Calculated properties

[r²SCAN] hexagonal ZrP (space group P63/mmc): ΔEf = -1.56 eV per atom